When the band of the O-H stretch of OH bonded to three Al (7 modes per cell) on α-Al₂O₃(0001) (hydroxylated, terminal OH: 5.1 nm⁻², bridging OH: 5.1 nm⁻²) (supercell cross-section 1.4 nm²) is calculated with rev-vdW-DF2, the mean bond distance of the stretching bonds is 0.984 Å.
We ran rev-vdW-DF2 on the band of the Si-B stretch of BH2 bonded to Ge and Si (mixed with the skeletal bend at Ge bonded to B and two Si; motion of the slab's own bonds; one mode per cell) at the reacting site after the step BH3(g) → BH2* + H* (at the two atoms of one dimer (bare Si and bare Ge)) on Si(001)-(2×1):H surface (termination intact outside the sites involved) (supercell cross-section 2.4 nm²) (remark: the product may have lower forms) and found that its mean bond distance of the stretching bonds is 2.090 Å.
We ran r2SCAN+rVV10 on the band of the C-C stretch of CH2 bonded to C and Si (mixed with the rock of CH3 bonded to C; C-C stretch of CH3 bonded to C; the lower in wavenumber of 2 such; one mode per cell) at the reacting site after the step O-H* + Si(nPr)(OMe)3 → O-Si(nPr)(OMe)2* + MeOH on hydroxylated (101) face of α-cristobalite SiO₂ with 4.9 OH nm⁻² present as single silanols (supercell cross-section 1.6 nm²) (remark: the product may have lower forms) and found that its mean bond distance of the stretching bonds is 1.538 Å, its bond-projected interatomic force constant in Cartesian coordinates is 16.3 eV/Å² and its fraction of the band's vibrational character from the assigned motion is 24 %.
When the band of the symmetric N-H stretch of weakly hydrogen-bonded NH2 bonded to Hf and Si (one mode per cell) at the reacting site after the step N-H* + Hf(OMe)4 → N-Hf(OMe)3* + MeOH on β-Si₃N₄(0001) surface terminated with 6.0 NH₂ and 6.0 NH per nm² (supercell cross-section 1.5 nm²) is calculated with DFT (PBEsol) (remark: the product may have lower forms), the mean bond distance of the stretching bonds is 1.025 Å.
We ran rev-vdW-DF2 on the band of the Si-H stretch of SiH3 bonded to Si (one mode per cell) at the reacting site after the step SiH4(g) → SiH3* + H* (at the two atoms of one dimer (bare Si and bare Si)) on clean Si0.5Ge0.5(001)-2×1 (2.5 nm² cell) (remark: the product may have lower forms) and found that its mean bond distance of the stretching bonds is 1.498 Å.
We ran r2SCAN+rVV10 on the band of the Si-H stretch of SiH bonded to two Ge (one mode per cell) at the reacting site after the step H* + H* → H2(g) (with both atoms from the first of two neighbouring top atoms that aren't dimerised (SiH-H and SiH-H); each site atom also has an outer H) on H-covered Ge(001)-2×1, with its top layer of Si (supercell cross-section 2.6 nm²) (remark: the product may have lower forms) and found that its mean bond distance of the stretching bonds is 1.492 Å and its bond-projected interatomic force constant in Cartesian coordinates is 16.4 eV/Å².
When the band of the O-H stretch of OH bonded to Mo and Zn (one mode per cell) at the reacting site after the step O-H* + MoO2Cl2 → O-MoO2Cl* + HCl on hydroxylated w-ZnO(0001) with a bridging OH density of 5.6 nm⁻² (supercell cross-section 1.1 nm²) is calculated with DFT (PBEsol) (remark: the slab has an unscreened polarization field; the product may have lower forms), the mean bond distance of the stretching bonds is 0.976 Å.
When the band of the Mo-O stretch of O bonded to Mo (mixed with the bend of NH bonded to Al and Mo; the higher in wavenumber of 2 such; one mode per cell) at the reacting site after the step N-H* + MoO2Cl2 → N-MoO2Cl* + HCl on NH₂/H-terminated AlN(101̄0) (one NH₂ on each surface Al, one H on each surface N) (supercell cross-section 0.9 nm²) is calculated with rev-vdW-DF2 (remark: the product may have lower forms), the mean bond distance of the stretching bonds is 1.706 Å.
When the band of the symmetric C-H stretch of CH2 bonded to C and S (one mode per cell) at the reacting site after the step OH* + EtSH → SEt* + H2O on hydroxylated (1̄11)-oriented monoclinic HfO₂ surface with 2.3 × 10¹⁴ terminal and 2.3 × 10¹⁴ bridging OH per cm² (supercell cross-section 1.3 nm²) is calculated with DFT (PBEsol) (remark: the product may have lower forms), the mean bond distance of the stretching bonds is 1.103 Å.